Simulation summary

Calculations on Te (R-3m) with r2SCAN+rVV10 yield an energy above the convex hull of 88 meV atom⁻¹, an atomization energy per atom of 2.42 eV/atom, a density of 6.20 g/cm^3 and a ΔE_f with SOC of 0.092 eV/atom. As measured, Te (P3121) has a cohesive energy of 197 kJ/mol (atomisation energy). As measured, Te (amorphous) has a formation enthalpy of 2.7 kcal/mol (298 K, amorphous precipitate). As measured, Te (hexagonal chains, P3121) has a density of 6.25 g/cm³ (298 K).
With HSE06 hybrid DFT, we obtain for Co(Zn) in CuZn2AlSe4 (I-42m) an acceptor ionization energy (0/-1) of 2.09 eV and an E_CBM - E(0/-1) of 0.15 eV.
With HSE06 hybrid DFT, we obtain for Mo(V) in columbite-type magnesium metavanadate (remark: further charges may be stable) an E(+1/0) - E_VBM of 2.36 eV and a donor ionization energy (+1/0) of 1.20 eV.
Calculations on the (101) surface of Mg4ZnO5 (C2/m) (terminated by Mg4ZnO5 over Mg4ZnO5) with r2SCAN meta-GGA yield an outward relaxation of surface O atoms relative to the slab center of 0.02 Å, an outward relaxation of surface Mg atoms relative to the slab center of -0.03 Å and an outward relaxation of surface Zn atoms relative to the slab center of -0.01 Å.
Calculations on the (10-10) surface of Ni3Ti-type TiPd3 (terminated by 2 Pd over Ti2Pd2 and, on the other side, terminated by TiPd over 4 Pd) with r2SCAN meta-GGA yield a surface energy averaged over both terminations of 1.93 J/m^2 and a mean direction-averaged surface stress (tensile positive) of 1.8 N/m.
Calculations on the (01-12) surface of hexagonal elpasolite Cs2NaAlF6 (R-3m) (terminated by Cs over F) with r2SCAN meta-GGA yield a surface energy per unit area of 0.31 J/m^2.
Calculations on the (100) surface of Nb8Ru (I4/mmm) (terminated by 3 Nb over Nb2Ru) with r2SCAN meta-GGA yield a surface energy per unit area of 2.78 J/m^2.
Calculations on a small electron polaron in Rb2Zn2AsP (P-6m2) with r2SCAN+rVV10 (remark: no self-trapped carrier was found) yield a trapping energy of 0.00 eV.
With r2SCAN with HSE06 band edges, we obtain for Cl on O's site in KTlO2 (R-3m) (remark: further charges may be stable) a donor ionization energy (+1/0) of 0.03 eV.
Calculations on the (10-10) surface of NiAs-type chromium(II) selenide (terminated by Se over 2 Cr) with r2SCAN meta-GGA yield an electron work function of 4.78 eV.
Calculations on the (01-12) surface of SrZr4Se8 (R-3m) (terminated by 2 Se over 2 Zr and, on the other side, terminated by 2 Se over SrZr2) with r2SCAN+rVV10 yield a surface energy averaged over both terminations of 0.57 J/m^2 and a mean direction-averaged surface stress (tensile positive) of 0.4 N/m.
Calculations on C(P) in Ca4AsPO (I4mm) (at the chemical potential limit most favorable to the defect) with r2SCAN with HSE06 band edges yield a defect formation energy of the +2 charge state for E_F at the valence band edge of 2.87 eV, a defect formation energy of the +1 charge state for E_F at the valence band edge of 2.01 eV, a defect formation energy of the 0 charge state for E_F at the valence band edge of 2.37 eV and a defect formation energy of the -1 charge state for E_F at the valence band edge of 3.35 eV.
With r2SCAN with HSE06 band edges, we obtain for Li(Ca) in scheelite-type calcium selenate an unpaired-electron count n_unp at a net charge of +1 of 0.00, an unpaired-electron count n_unp at a net charge of 0 of 1 and an unpaired-electron count n_unp at a net charge of -1 of 0.00.
With HSE06 hybrid DFT, we obtain for the (20-3) surface of PtSi3P2 (P1) (terminated by PtSi1.5P (out of PtSi2P) over SiP, from the bulk band edges) an ionisation energy of 5.45 eV.
Calculations on As(S) in Zn2P2S6 (zinc phosphorus trisulfide) (C2/m) (Wyckoff site 8j, x = 0.25, y = 0.33, z = 0.25, optimal growth conditions for forming the defect) with r2SCAN+rVV10 with HSE06 band edges (remark: further charges may be stable) yield a defect formation energy of the +3 charge state for E_F at the valence band edge of -0.26 eV, a defect formation energy of the +2 charge state for E_F at the valence band edge of 0.49 eV, a defect formation energy of the +1 charge state for E_F at the valence band edge of 1.04 eV, a defect formation energy of the 0 charge state for E_F at the valence band edge of 1.67 eV and a defect formation energy of the -1 charge state for E_F at the valence band edge of 2.89 eV.
With r2SCAN meta-GGA, we obtain for Si on Hf's site next to Ta on Hf's site in HfO2 (Pca21) a binding energy (Si(Hf)^+1 + Ta(Hf)^+1 -> (Si(Hf)-Ta(Hf))^+2, positive = bound) of 0.20 eV, a binding energy (Si(Hf)^0 + Ta(Hf)^+1 -> (Si(Hf)-Ta(Hf))^+1, positive = bound) of 0.34 eV, a binding energy (Si(Hf)^-1 + Ta(Hf)^0 -> (Si(Hf)-Ta(Hf))^-1, positive = bound) of 0.33 eV and a binding energy (Si(Hf)^-2 + Ta(Hf)^0 -> (Si(Hf)-Ta(Hf))^-2, positive = bound) of 0.29 eV.